At the HSE06 level, Cu2Rh7Sr3 in R-3m (under 2.5 GPa) shows a volume of 17 Å³ per atom.
At the SevenNet-0 (machine-learned potential) level, Ni2PdPt3Fe6 in P4/mmm shows a volume of 13 Å³ per atom.
According to HSE06@PBE, Cd6S5Te in C2 has a theoretical lowest direct bandgap of 1.645 eV.
At the HISS level, PdRh6Fe in Pmm2 (remark: not the ground state) shows a total magnetic moment per atom of 1.5 μ_B/atom.